Comparing methods with experiment: density

### NaGe (P21/c)
| source | value | notes |
|---|---|---|
| r2SCAN | 3.16 g/cm³ | calculated |
| measured | 3.09 g/cm³ | monoclinic |

### MnP-type IrSi (Pnma)
| source | value | notes |
|---|---|---|
| PBEsol | 13.07 g/cm³ | calculated |
| r2SCAN+rVV10 | 13.05 g/cm³ | calculated |
| r2SCAN | 12.95 g/cm³ | calculated |
| PBE | 12.71 g/cm³ | calculated |
| LDA | 13.14 g/cm³ | calculated |
| measured | 13.1 g/cm³ | - |
| measured | 13.067 g/cm³ | MnP type, X-ray density |

### TiSe2 (P-3m1)
| source | value | notes |
|---|---|---|
| PBE | 4.68 g/cm³ | calculated |
| measured | 5.26 g/cm³ | hexagonal |

### NaBe4SbO7 (P63mc)
| source | value | notes |
|---|---|---|
| r2SCAN | 4.29 g/cm³ | calculated |
| measured | 4.285 g/cm³ | swedenborgite |

### ThSiTe (P4/nmm)
| source | value | notes |
|---|---|---|
| r2SCAN | 7.92 g/cm³ | calculated |
| r2SCAN+D4 | 8.01 g/cm³ | calculated |
| r2SCAN+rVV10 | 8.02 g/cm³ | calculated |
| measured | 7.97 g/cm³ | tetragonal, powder, directly measured |

### TlBiTe2 (R-3m)
| source | value | notes |
|---|---|---|
| r2SCAN+rVV10 | 8 g/cm³ | calculated |
| HSE06 | 7.81 g/cm³ | calculated |
| PBEsol | 8.221 g/cm³ | calculated |
| r2SCAN | 7.78 g/cm³ | calculated |
| PBE | 7.645 g/cm³ | calculated |
| measured | 8.06 g/cm³ | rhombohedral, experimental density |
| measured | 8.15 g/cm³ | X-ray density |

### Ba3Ga2N4 (Pnna)
| source | value | notes |
|---|---|---|
| HSE06 | 6.19 g/cm³ | calculated |
| r2SCAN | 6.15 g/cm³ | calculated |
| r2SCAN+rVV10 | 6.24 g/cm³ | calculated |
| measured | 6.148 g/cm³ | orthorhombic, calculated from X-ray cell |

### C40 NbSi2 (P6422)
| source | value | notes |
|---|---|---|
| PBEsol | 5.739 g/cm³ | calculated |
| r2SCAN | 5.67 g/cm³ | calculated |
| PBE | 5.599 g/cm³ | calculated |
| measured | 5.7 g/cm³ | X-ray |
| measured | 5.72 g/cm³ | C40, X-ray density |
| measured | 5.45 g/cm³ | pycnometric, pycnometry |